DFT results

With r2SCAN+rVV10, we obtain for one Ne atom in amorphous phase of HfO2 (at one cell's lowest site, centred 2.07 Å from the nearest atom of the undisturbed glass, closest contact Ne to O 2.30 Å, at rest) (remark: a learned potential made the glass) a Bader charge of Ne of -0.05 e, a largest displacement of an atom of the glass of 0.23 Å and a strain energy of the glass of 0.18 eV.
Calculations on one Ne atom in B- and P-doped silica glass with B:P:Si = 3:2:14 (simulated as Si28B6P4O75) (at one cell's bottleneck, in a ring of 5 Si, 1 B, 1 P and 7 O atoms, centred 2.04 Å from the nearest atom of the undisturbed glass, closest contact Ne to O 2.45 Å, at the transition state) with r2SCAN+rVV10 (remark: the glass is a bond-switching model; the top is approximate, as no saddle converged) yield a Bader charge of Ne of -0.02 e, a largest displacement of an atom of the glass of 0.57 Å and a strain energy of the glass of 0.16 eV.
With r2SCAN+rVV10, we obtain for one Ne atom in SiOCN (amorphous, 11 at% H, model formula Si40O40N18C10H14) (at one cell's lowest site, centred 2.88 Å from the nearest atom of the undisturbed glass, closest contact Ne to H 2.87 Å, at rest) (remark: the glass is a bond-switching model) a Bader charge of Ne of -0.01 e, a largest displacement of an atom of the glass of 0.05 Å and a strain energy of the glass of 0.00 eV.
With r2SCAN+rVV10, we obtain for one Ne atom in amorphous phase of Si3N4 (at one cell's lowest site, centred 2.7 Å from the nearest atom of the undisturbed glass, closest contact Ne to N 2.72 Å, at rest) (remark: a learned potential made the glass) a Bader charge of Ne of -0.04 e, a largest displacement of an atom of the glass of 0.03 Å and a strain energy of the glass of 0.01 eV.